Simulation summary

ReO3 (P6/mmm), (10-10) surface, 12.3 Å film
functional: PBEsol
workfunction: 6.4 eV
measured: ReO3 (Pm-3m): work function = 6.75 eV (polycrystalline thin film)

Ta (Im-3m), (311) surface, 3.5 Å film
functional: LDA
workfunction: 4.3 eV
measured: Ta (Im-3m): work function = 4.19 eV (thermionic)

rhombohedral Pd2NiGe4 (R-3m, #166), (11-20) surface plane, 9.6 Å slab
functional: optPBE-vdW
workfunction: 4.8 eV

Sc4FeGa3 (P4/mmm), (110) surface, 4.5 Å film
functional: HSE06
workfunction: 3.4 eV

tetragonal Hf4MnRh3 (P4/mmm, #123), (110) surface plane, 6.8 Å slab
functional: HSE06
remark: doubtful
workfunction: 4.0 eV

tetragonal ordered Ta0.8Nb0.2Mo (P4/mmm, #123), (110) surface plane, 6.8 Å slab
functional: HSE06
workfunction: 4.8 eV

Fe2Ir (C2/m), (100) surface, 12.5 Å film
functional: HISS
workfunction: 4.2 eV

tetragonal CaCu4Zn4 (I4/m, #87), (101) surface plane, 7.6 Å slab
functional: rMS-RPBEl
workfunction: 3.8 eV